Calculated properties

According to DFT-PBEsol, Ru on the vanadium site in CV<sub>2</sub> (space group P-3m1) (1 in 18) has a substitution energy of 0.77 eV. According to DFT-r2SCAN, NTiZr<sub>2</sub> (space group Immm) has a theoretical E<sub>gap</sub> of 0.00 eV. According to DFT-r2SCAN, a thin film exposing the (11-20) face of AgBaSi (about 11 Å thick (on the ordered crystal's own axes), with Au for the outermost Ag) has a density of states within about 0.2 eV of the Fermi energy of 0.838 states/eV per atom. According to optB86b-vdW, La<sub>4</sub>Sn<sub>3</sub> (space group I-43d) (remark: doubtful: it includes the strain energy of another functional's geometry) has an E<sub>form</sub> of -0.82 eV atom⁻¹. According to r2SCAN+rVV10, a neutral Se antisite on the Te site (site 1 of 3) in MoSe<sub>2</sub>Te<sub>6</sub>W<sub>3</sub> (space group P-6m2) (36-atom cell, from the pure elements) has a formation energy E<sub>f</sub> of -0.78 eV. According to DFT-r2SCAN, Mo<sub>3</sub>Nb<sub>2</sub>Ta (space group Cmmm) has a lattice parameter a of 3.216 Å, a cell parameter along the b axis of 4.636 Å, a lattice parameter c of 13.42 Å, a mass per unit volume of 10.87 g/cm³, an avg. NN distance r<sub>NN</sub> of 2.752 Å and a shortest interatomic distance of 2.748 Å. According to OFR2, Sb on the Al site (site 1 of 2) in D022 tantalum trialuminide (space group I4/mmm) (1 in 27) has a density of states within about 0.4 eV of the Fermi energy of 0.264 states/eV per atom. At the DFT-r2SCAN level, K on the Cs site (next to 2 Cs and 8 I) in Cs<sub>3</sub>I<sub>6</sub>La (space group P4<sub>2</sub>/m) (1 in 12) shows a substitution energy of 0.36 eV. At the HSE12 level, a thin film exposing the (010) face of LuO<sub>4</sub>Y (about 7 Å thick (on the ordered crystal's own axes)) shows a theoretical E<sub>gap</sub> of 4.45 eV. According to PET-OMat-S (machine-learned potential), Al<sub>2</sub>CoNb<sub>4</sub>Ru<sub>3</sub> (space group C2) has a V/N of 16.1 A^3/atom. According to DFT-r2SCAN, Y on the Ba site in rhombohedral double perovskite Ba<sub>2</sub>BiO<sub>6</sub>Sb (1 in 8) has a lattice parameter a of 6.083 Å, a lattice parameter c of 14.76 Å, an average bond length at the dopant site (3 nearest neighbors) of 2.316 Å and a relative change in volume per atom of 0.308 %. At the HSE12 level, the Ir<sub>3</sub>LaMg<sub>3</sub>Y<sub>2</sub>(010) surface (space group Amm2) (12.5 Å film) shows a work function Φ of 2.97 eV. According to PET-OMat-S (machine-learned potential), the ordered In<sub>0.6</sub>Al<sub>0.4</sub>Sb(100) surface (space group Imm2) (6.8 Å film) has a surface formation energy of 0.43 J m-2. According to PBEsol+DMFT, a neutral Mg vacancy in Mg2MnSe3 (space group Cm) (30-atom cell) (remark: not the ground state) has a largest persistent d-electron local moment in the paramagnet of 4.677 μ_B and a largest instantaneous d-electron local moment of 4.716 μ_B. At the DFT-r2SCAN level, a neutral C interstitial in Ti3Ta3C4Si2 (space group P-3m1) (48-atom cell, from the pure elements) shows a formation energy E<sub>f</sub> of 0.32 eV. At the PET-OMat-S (machine-learned potential) level, a neutral Cu antisite on the Ti site in L21 Cu<sub>2</sub>InTi (32-atom cell, from the pure elements) shows a formation energy E<sub>f</sub> of 0.92 eV.